CoCp2 adsorbed on Si(111), with one Cl on each top Si atom (coverage 0.87 per nm², intact) was studied in r²SCAN+rVV10 (remark: not checked against measurements; the gap nearly closes, so it's sensitive to the cell and method), where its binding energy to the surface (negative if bound) equals -0.82 eV. the P21/c monoclinic phase of ZrO2 with Al dopants at 12.5% of cation sites and charge-neutralizing O vacancies at 3.12% of sites (epitaxially strained to the (001) plane of the polar phase at -2% biaxial strain, in its own lowest-energy orientation, single Zr28Al4O62 SQS) was studied in r²SCAN+rVV10, where its CN_eff(Al) equals 5.5, its average bond length of Al equals 1.911 Å, its CN_eff(Zr) equals 6.4, its average bond length of Zr equals 2.114 Å, its CN_eff(O) equals 3.2 and its average bond length of O equals 2.081 Å. Within PBE0-D3(BJ)/SMD//B3LYP-D4, the aqueous reaction H2O2 + Al(OH)2(PH2)(H2O) → H2O + Al(OH)2(OPH2)(H2O) (undissociated molecules at 1 mol/L in pure water, no explicit solvent) (remark: checked against only a few measurements) is found to have a change in Gibbs energy on reaction at 25 °C of -393.4 kJ mol⁻¹. Within RPBE//rev-vdW-DF2, Hf(HCl)Cp(NH)Cl2 adsorbed on Hf/N-terminated HfN(100) (remark: the same calculation in rev-vdW-DF2 missed its lab check; an adsorbate's ring lies on the surface, and has nearly left its metal; some starts fell apart, so it may be short-lived) is found to have an E_form (ref. Hf(s), CH4(g), HCl(g), NH3(g), H2(g)) of 0.80 eV. The etch step (*Ge)SiCl3 + Cl(g) → *Ge• + SiCl4(g) (Cl• breaking the last Si-Ge back bond, from the Si side) on Ge(111) capped by a monolayer of H, one on each topmost Ge (1.25 nm² slab cell) was studied in HSE06-D3(BJ)//r²SCAN+rVV10 with a CCSD(T) cluster correction (remark: not checked against measurements; its electronic state is in doubt; the gas has taken charge in one state, which semilocal DFT tends to put too low; without the halogen atom's spin-orbit coupling), where its E_ads before reaction (negative = bound) equals -0.17 eV. Within LAK on r²SCAN geometries, a Ga atom (bonded to 4 O at 1.82 to 1.87 Å) (the higher in coupling of 2 such) in amorphous InGaZnO_x (In/Ga/Zn molar ratio 1/3/6) (sample 8, generated by quenching, no defect introduced) (remark: such values missed their lab check; a learned potential made the glass) is found to have a quadrupole interaction constant C_Q of the ⁷¹Ga nucleus of 11.8 MHz. Within transition-state theory on r²SCAN+rVV10, the etch step (*N)2SiF2 + CHF3(g) → (*N)SiF3 + *N(CHF2) (CHF3 breaking the Si-N back bond; once the site has reacted with 1 HF; the site also has a dative bond to *NH2) on β-Si3N4(0001) with 6.0 F and 6.0 NH per nm² (1.50 nm² cell) (remark: this method missed its lab check on barriers) is found to have a base-10 logarithm of the reaction rate in s⁻¹ per unoccupied site, starting from the gaseous reactant at 1 Torr and 25 °C of -38.9, a base-10 logarithm of the reaction rate in s⁻¹ per unoccupied site, starting from the gaseous reactant at 1 Torr and 250 °C of -21.8, a base-10 logarithm of the reaction rate in s⁻¹ per unoccupied site, starting from the gaseous reactant at 1 Torr and 600 °C of -12.4, a log₁₀[k(25 °C)/s⁻¹] for reaction from the adsorbed complex of -32.8, a log₁₀[k(250 °C)/s⁻¹] for reaction from the adsorbed complex of -13.8 and a log₁₀[k(600 °C)/s⁻¹] for reaction from the adsorbed complex of -3.7. Ga on Al's site next to a vacancy of Al in wurtzite AlN in P63mc (charge 0, spin 3/2, about Cs symmetry) was studied in HSE06, where its total net spin on aluminum atoms equals 0.01 electrons, its total net spin on gallium atoms equals 0.00 electrons and its total net spin on nitrogen atoms equals 3.00 electrons. Within ωB97M-V/SMD//B3LYP-D4, the wet-etch step in which aqueous OH⁻ breaks the Ge-O bond of the SiGe oxide model Ge(OH)2F-OSiH3 (1 M etchant, 3 more waters treated explicitly, associative channel) (remark: this method missed its lab check; in ωB97M-V/SMD it lies below a neighboring minimum, so is no barrier from that side) is found to have a relative free energy of TS3 (2 H transfers, 25 °C, isolated reactants = 0) of -1.6 kJ mol⁻¹. the Si vacancy (V_Si) near the SiO2/4H-SiC(1-100) interface (4H-SiC side of interface 2, 0.2 Å deep, C_3O_1 site) was studied in HSE06 (remark: one site in one model; the defect moves or rebonds away from this site; this method missed its lab check), where its 29Si isotropic hyperfine interaction at the main spin-bearing atom, charge state +1 equals -415.8 MHz. A Zn atom (bonded to 5 O; to 4 O without the defect; 2.73 Å from the defect) at an O vacancy (charge +2; the missing O was bonded to 1 In and 3 Zn; nearest metals Zn at 2.3 Å, In at 2.3 Å, Zn at 2.6 Å, Zn at 2.7 Å and Zn at 2.7 Å) in amorphous In-Zn mixed oxide with a molar In-to-Zn ratio of 1:3 was studied in LAK on r²SCAN geometries (remark: such values missed their lab check; a learned potential made the glass), where its ⁶⁷Zn quadrupolar coupling constant C_Q equals 26.0 MHz. Within RPBE//r²SCAN+rVV10, hydroxylated MgO(111), with 13.1 bridging OH per nm², after replacing 3.3 OH per nm² by Br (0.92 nm² cell) is found to have a ΔE_vac vs. the unmodified surface (referenced to the potential deep in the slab) of 2.80 eV. In solute in orthorhombic Ni2Si in Pnma (rich limits from the elemental reference phases or the onset of spontaneous vacancy formation, neglecting secondary compound phases) was studied in r2SCAN (remark: this method missed its lab check), where its equilibrium Ea for Ni-vacancy-assisted diffusion from the ground-state site, Ni-rich equals 4.91 eV and its activation energy for Ni-vacancy-mediated diffusion at equilibrium under Si-rich conditions, referenced to the most stable site equals 1.75 eV. A surface Ir atom (bonded to 9 Ir, and to N of the adsorbate; 1.1 Å below the adsorbate-free surface's top heavy atom) beside intact adsorbed HNEt2 on Ir(111), with a quarter layer of O in fcc hollows (2×2) (coverage 0.98 per nm²) was studied in PBEsol ΔSCF on r²SCAN+rVV10 geometries (remark: its lab check passed, but had no case like this), where its Ir 4f7/2 core-level binding energy (CLBE, Fermi-level reference, aligned to one measured peak) equals 60.46 eV and its EB(Ir 4f7/2) − EB(substrate Ir 4f7/2) equals -0.35 eV. The point defect H_i in cubic ZnTe in F-43m (spin magnetic moments of 0 and 1 μB in charge states +1 and 0, respectively) was studied in r2SCAN (remark: one charge is never the lowest (negative U); such barriers missed their lab check, and real ones can be far lower), where its classical barrier to electron trapping by the defect in charge state +1, from configuration-coordinate curves equals 0.00 eV, its nonradiative electron capture barrier in the Marcus approximation, charge state +1 before capture equals 0.00 eV, its classical barrier to hole trapping by the defect in charge state 0, from configuration-coordinate curves equals 0.37 eV and its Marcus-theory energy barrier to hole capture, initial charge 0 equals 0.14 eV. Within PBEsol, Hf0.5Zr0.5O2 (polar orthorhombic, No. 29) doped with Si and Ce on 3.12% and 3.12% of the cation sites respectively (0 GPa, one Hf15Zr15SiCeO64 quasirandom supercell, spatially uniform +P to −P switching, cross-plane oxygen motion through Pbcm) (remark: not checked against measurements) is found to have a polarization reversal barrier of 157.9 meV per formula unit, a reaction energy of polarization switching, E_final − E_initial, without dopant rearrangement of 3.5 meV per formula unit and a half of the polarisation reversal 2P_s along the c-axis of 72.1 μC cm⁻². A free-standing [001] nanowire (d = 0.61 nm) of orthorhombic PdSi in Pnma (modeled as a periodic Pd6Si6 cell of 12 atoms) was studied in r2SCAN, where its N_broken/N_bulk for bonds no longer than 2.93 Å in the ideal cut equals 41 % and its undercoordinated atom fraction (as cut, before relaxation) equals 92 %. Within ωB97X-D3(BJ), the gas-phase ligand exchange Al(CH3)2Cl + Si(CH3)3(N(CH3)2) → Al(N(CH3)2)(CH3)2 + SiCl(CH3)3 is found to have an entropy of the singlet transition state relative to the separated reactants at 298 K and 1 bar of -227.2 J/(mol K) and a vibrational zero-point component of Δ‡H on the singlet PES referenced to the separated reactants of 10.4 kJ mol⁻¹. CH3NH2 on Al/Ru-terminated RuAl(110) was studied in RPBE//rev-vdW-DF2 (remark: the same calculation in rev-vdW-DF2 missed its lab check on binding energies), where its harmonic-oscillator adsorption free energy at 10 Pa, 200 °C equals 0.63 eV, its harmonic-oscillator adsorption free energy at 10 Pa, 300 °C equals 0.87 eV and its harmonic-oscillator adsorption free energy at 10 Pa, 400 °C equals 1.12 eV. Within r²SCAN with semicore states, an O atom (bonded to 3 In and 2 Zn at 2.06 to 2.31 Å) in amorphous In-Zn mixed oxide with a molar In-to-Zn ratio of 1:1 (sample 6, generated by quenching, no defect introduced) (remark: such values missed their lab check; a learned potential made the glass) is found to have a ¹⁷O quadrupolar coupling constant C_Q of -0.57 MHz. The point defect O_i in zinc-blende ZnS in F-43m (atoms exchanged with reservoirs of the pure elements) was studied in rev-vdW-DF2 with HSE06 band edges (remark: a lower state may be missing; not checked against measurements), where its energy of defect formation with the Fermi level at the gap centre equals 0.20 eV and its equilibrium charge state for a mid-gap Fermi level equals 0.00 e. Within r²SCAN with HSE06 band edges, the point defect Mn_i in hexagonal La2O3 (dopant-favourable growth limit, μ_Mn − μ_Mn(elemental) = 0 eV) (remark: a lower state may be missing; an unsure finite-size correction; not checked against measurements) is found to have an E_form at the VBM (q = +5) of -7.67 eV and an E_form at the VBM (q = +4) of -7.15 eV. Within HSE06 ΔSCF on r²SCAN+rVV10 geometries, a Zn atom (bonded to 2 O of the surface) of the adsorbed product of the step O-H* + O-Zn(OH)* → (O)2Zn* + H2O (earlier: ZnMe2 binds at O-H and loses Me as CH4, then H2O replaces the grafted group's Me with OH, releasing CH4) on amorphous SiO2 bearing 4.1 OH groups per square nanometer (surface concentration Γ = 0.69 nm⁻²) (remark: not checked against measurements; one small patch, and a learned potential made the glass; the surface is metastable, as it has a lower form; the product may have lower forms) is found to have a core-level Zn 2p3/2 binding-energy shift (relative to Zn bonded to 2 C in gaseous ZnMe2) of 0.47 eV. The Sc_Ga-N_i complex in wurtzite GaN in P6_3mc (charge +1, spin 1, about Cs symmetry, nucleus: Ga with 4 N at 1.92 to 1.96 Å, 4.51 Å from the atom with the most spin, mean of 2 alike) was studied in PBEsol on HSE06 geometries, where its ⁶⁹Ga nuclear quadrupole coupling eQV_zz/h equals -6.61 MHz and its spin-up minus spin-down electron count in the atom's Voronoi cell equals 0.005 electrons. C-doped 2H-WS2 (P63/mmc) with 2.08% of S sites substituted (7.7×10²⁰ cm⁻³) (layered crystal in bulk form, neutral dopant superlattice, r2SCAN+rVV10 cell parameters of the undoped host, SOC excluded) was studied in LAK on r²SCAN+rVV10 geometries (remark: not checked against measurements), where its ratio of doped to undoped valence-band velocity, folding-corrected, at the level for one hole per dopant equals 0.72, its unfolded valence-band spectral weight retained at the filling level for one hole per dopant atom equals 76 %, its fraction of valence-band states on C at the Fermi energy set by one hole per dopant equals 2.5 % and its replaced-atom fraction of the undoped host valence band at the level that one hole per dopant would reach equals 0.7 %. diffusion of the pair of substitutional S and a vacancy on Al sites along the Σ5 (310)[001] symmetric tilt grain boundary in CsCl-type IrAl was studied in PBEsol (remark: not checked against measurements), where its diffusion barrier along [001] equals 1.85 eV. Within r²SCAN-D4//ωB97X-D3(BJ), the gas-phase dissociative ionization e⁻ + Ti(NH2)2(NMe2) → Ti(NH2)2 + NMe2⁺ (rearranged) + 2 e⁻ (remark: not checked against measurements) is found to have a 0 K thermochemical threshold energy of 9.50 eV. The C_O-Ti_Ga complex in beta-Ga2O3 (charge -1, on the O site with 4 Ga at 1.87 to 2.07 Å and the Ga site with 6 O at 1.94 to 2.07 Å, atom: Ti with 5 O at 1.91 to 2.22 Å and 1 C at 1.93 Å, part of the defect) was studied in r²SCAN ΔSCF (remark: such values missed their lab check, which had only other elements), where its Ti 2p initial-state CLS vs. Ti_Ga (q = +1) equals -2.33 eV. O on C's site at the Si core of the Frank partial of vacancy type in SiC in P63mc (4H polytype, Burgers vector 1/4[0001], line along ⟨11-20⟩, fault plane (0001), lowest core structure found, one defect per 12.3 Å of line) was studied in r2SCAN (remark: not checked against measurements), where its (+2/+1) transition level above the bulk valence band maximum for the defect at the dislocation core equals 0.60 eV, its (+1/0) transition level above the bulk valence band maximum for the defect at the dislocation core equals 1.03 eV, its Fermi level above the bulk VBM at which the defect in the bulk changes between charge states +2 and +1 equals 1.70 eV and its Fermi level above the bulk VBM at which the defect in the bulk changes between charge states +1 and 0 equals 1.97 eV. An O atom (neighbours Ga at 1.80 Å (which has 4 O), Ga at 1.86 Å (4 O), In at 2.22 Å (5 O)) in amorphous In-Ga mixed oxide with a molar In-to-Ga ratio of 1:2 (no defects, quench #8, broadening = 1 eV, energy calibrated to expt. ZnO peak) was studied in r²SCAN with half a core hole (remark: such values missed their lab check; a learned potential made the glass), where its oxygen K-edge photoabsorption onset (defined by σ reaching 0.25 Mb) equals 532.32 eV, its O K-edge XAS centroid (528–548 eV) equals 539.18 eV, its X-ray absorption peak energy Ep (O K edge, 1st of 2 peaks) equals 534.6 eV and its O K-edge NEXAFS peak energy (2nd peak out of 2) equals 537.7 eV. Cl diffusion along the Σ3 (111)[1-10] symmetric tilt grain boundary in fcc Rh was studied in PBEsol (remark: the same calculation in r2SCAN missed its lab check), where its energy change on segregation from the lowest-energy site in bulk Rh (negative if energetically favourable) equals -0.10 eV. Interstitial P in RhSi in Pnma (another low site, P takes a site of Si and pushes that atom out, P next to 6 Rh and 1 Si, host Si displaced off the lattice sites, 0.21 Å from the nearest ideal Si site) was studied in r2SCAN, where its d_min(P-Rh) equals 2.33 Å and its d_min(P-Si) equals 2.43 Å.